Q: What does HSE06 hybrid DFT give for C on O's site next to C on O's site in α-Al2O3 (R-3c) (charge 0, spin 1, about C1 symmetry, nucleus: Al with 3 O at 1.77 to 1.83 Å and 2 C at 1.94 to 1.98 Å, 1.94 Å from the atom with the most spin)?
A: The ²⁷Al nuclear quadrupole coupling constant (NQCC) is -10.5 MHz, the asymmetry parameter of the electric-field-gradient (EFG) tensor is 0.83, the site spin magnetisation (Voronoi-cell integration) is 0.098 electrons, the s-orbital spin population in the atom's PAW sphere is 0.001 electrons, the p-projected spin magnetization within the atom's PAW sphere is 0.030 electrons and the d-orbital spin population in the atom's PAW sphere is 0.029 electrons.

Q: What does PBEsol on HSE06 geometries give for S on N's site next to Ti on Al's site in wurtzite AlN (P63mc) (charge 0, spin 1, about C3v symmetry, nucleus: Al with 3 N at 1.85 to 1.87 Å and 1 S at 2.20 Å, 3.76 Å from the atom with the most spin, mean of 3 alike)?
A: The ²⁷Al nuclear quadrupole coupling constant (NQCC) is 9.12 MHz and the site spin magnetisation (Voronoi-cell integration) is 0.018 electrons.

Q: What does r2SCAN on HSE06 geometries give for a complex of substitutional Al and substitutional Al in cubic diamond (C) (charge +1, spin 1/2, about Cs symmetry, nucleus: Al with 6 C at 1.86 to 2.30 Å and 1 Al at 2.19 Å, part of the defect, 1.94 Å from the atom with the most spin)?
A: The ²⁷Al nuclear quadrupole coupling constant (NQCC) is -12.7 MHz and the site spin magnetisation (Voronoi-cell integration) is 0.043 electrons.